Simulation summary

In-Ga-O in the amorphous phase (In:Ga at. ratio 1:1), Ga atom (neighbours O at 1.84, 1.89, 1.91 and 2.24 Å; H at 1.66 Å; nearest metal Ga at 2.98 Å; 1.66 Å from the defect) at an O vacancy holding one H (charge +1; as H on metal; the missing O was bonded to 2 In and 1 Ga; nearest metals Ga at 1.7 Å, In at 2.2 Å, In at 2.3 Å, In at 3.6 Å and In at 3.7 Å)
functional: r2SCAN ΔSCF
remark: not checked against measurements; a learned potential made the glass; without the cell's charged background, about 0.2 eV higher per unit of positive charge
ΔBE(Ga 2p) relative to the Ga mean in the defect-free film: 0.04 eV

pseudomorphic Al0.25Ga0.75N/GaN(0001), Ga atom (bonded to 3 N at 1.93 Å; 2.0 Å from the defect's centre; 6.2 Å into the GaN from the interface at the Ga face (0001) of GaN) at an N vacancy (charge +1; 6.2 Å into the GaN from the interface at the N face (000-1) of GaN) in a stack
functional: PBEsol ΔSCF on HSE06 geometries
remark: atoms' shifts narrowly missed their lab check; one small model of the interface; the alloy is an ordered stand-in
Ga 2p CLS vs. the mean BE in the defect-free GaN interior: 0.52 eV
Ga 2p ΔBE (initial-state part, ref. mean BE inside GaN without the defect): 0.90 eV
core-hole relaxation part of the Ga 2p chemical shift with respect to the mean line inside the defect-free GaN: -0.38 eV

low-density non-crystalline InGaZnO4 (mass density 5.53 g/cm³), Ga atom (neighbours O at 1.83, 1.90 and 1.95 Å; H at 1.54 Å; nearest metal Ga at 2.71 Å; 1.54 Å from the defect) at interstitial H (charge -1; as H on metal; nearest metals Ga at 1.5 Å, Ga at 2.7 Å, Ga at 2.8 Å, Ga at 3.2 Å and Zn at 3.3 Å)
functional: r2SCAN ΔSCF
remark: not checked against measurements; a learned potential made the glass; usually not the lowest form at this charge; includes a lasting rearrangement of the glass; without the cell's charged background, about 0.2 eV higher per unit of positive charge
ΔBE(Ga 2p) relative to the Ga mean in the defect-free film: 0.12 eV

amorphous In-Ga-Zn oxide (In:Ga:Zn = 1:2:1), Ga atom (neighbours O at 1.84, 1.85 and 1.86 Å; H at 1.62 Å; nearest metal Zn at 3.00 Å; 1.62 Å from the defect) at an O vacancy holding two H (charge +2; as one H on metal and a hydroxyl; the missing O was bonded to 2 Ga and 1 Zn; nearest metals Ga at 1.7 Å, Zn at 2.1 Å, Ga at 2.9 Å, Ga at 3.1 Å and Zn at 3.3 Å)
functional: HSE06 ΔSCF on r2SCAN geometries
remark: not checked against measurements; a learned potential made the glass; includes a lasting rearrangement of the glass; without the cell's charged background, about 0.2 eV higher per unit of positive charge
ΔBE(Ga 2p) relative to the Ga mean in the defect-free film: 0.06 eV

In-Ga-O in the amorphous phase (In:Ga at. ratio 1:2), Ga atom (with a share of the trapped electrons; neighbours O at 1.84, 1.95 and 2.05 Å; nearest metal Ga at 2.63 Å; 1.49 Å from the defect) at an O vacancy (charge 0; the missing O was bonded to 3 Ga; nearest metals Ga at 1.5 Å, Ga at 1.5 Å, Ga at 2.4 Å, Ga at 3.0 Å and Ga at 3.0 Å)
functional: LAK ΔSCF on r2SCAN geometries
remark: not checked against measurements; a learned potential made the glass
ΔBE(Ga 2p) relative to the Ga mean in the defect-free film: -0.13 eV

amorphous 1:3:6 indium-gallium-zinc oxide, Ga atom (neighbours O at 1.79, 1.90, 1.91 and 1.94 Å; nearest metal Ga at 2.81 Å; 2.4 Å from the defect) at an O vacancy (charge +2; the missing O was bonded to 1 Ga and 2 Zn; nearest metals Zn at 1.8 Å, Ga at 2.4 Å, Zn at 2.5 Å, Zn at 2.7 Å and Ga at 2.8 Å)
functional: HSE06 ΔSCF on r2SCAN geometries
remark: not checked against measurements; a learned potential made the glass; includes a lasting rearrangement of the glass; without the cell's charged background, about 0.2 eV higher per unit of positive charge
ΔBE(Ga 2p) relative to the Ga mean in the defect-free film: 0.77 eV

non-crystalline Ga2O3, Ga atom (neighbours O at 1.90, 1.94, 1.96, 1.96 and 1.98 Å; nearest metal Ga at 2.88 Å; 2.7 Å from the defect) at an O vacancy (charge +2; the missing O was bonded to 4 Ga; nearest metals Ga at 2.0 Å, Ga at 2.1 Å, Ga at 2.5 Å, Ga at 2.7 Å and Ga at 3.1 Å)
functional: HSE06 ΔSCF on r2SCAN geometries
remark: not checked against measurements; a learned potential made the glass; without the cell's charged background, about 0.2 eV higher per unit of positive charge
ΔBE(Ga 2p) relative to the Ga mean in the defect-free film: 0.19 eV

amorphous 1:4:1 indium-gallium-zinc oxide, Ga atom (with a share of the trapped electrons; neighbours O at 1.83, 1.88 and 1.94 Å; nearest metal Zn at 2.40 Å; 1.74 Å from the defect) at an O vacancy (charge 0; the missing O was bonded to 1 Ga and 2 Zn; nearest metals Zn at 1.5 Å, Ga at 1.7 Å, Zn at 1.9 Å, Ga at 3.2 Å and In at 3.6 Å)
functional: HSE06 ΔSCF on r2SCAN geometries
remark: not checked against measurements; a learned potential made the glass; includes a lasting rearrangement of the glass
ΔBE(Ga 2p) relative to the Ga mean in the defect-free film: -0.55 eV